First-principles data

At the DFT (r2SCAN) level, La3Pd8Ag (R3m) shows an average volume per atom of 19.3 Å^3/atom.